Computed values

Within DD-PBE0 on HSE06 geometries, the Al_Si-F_C associate in 4H-SiC (4H polytype, charge +1, spin 1/2, on the hexagonal site of Si and the quasi-cubic site of C, about Cs symmetry, nucleus: Si with 4 C at 1.88 to 1.92 Å, 2.91 Å from the atom with the most spin, mean of 2 alike) (remark: this charge is never the stable one; the isotropic part lacks core polarization) is found to have an isotropic HFCC of ²⁹Si of -19.1 MHz and a ²⁹Si anisotropic hyperfine parameter b (with A∥ = a + 2b) of -0.86 MHz. Within hybrid DFT (HSE06), a Mg_i center in diamond cubic Si (charge +1, spin 1/2, about Td symmetry, nucleus: Si with 4 Si at 2.36 Å, 4.73 Å from the atom with the most spin, mean of 4 alike) (remark: probably depends on the cell's size; sensitive to the k-mesh; the isotropic part lacks core polarization) is found to have an isotropic HFCC of ²⁹Si of -25.1 MHz and a ²⁹Si anisotropic hyperfine parameter b (with A∥ = a + 2b) of -0.36 MHz.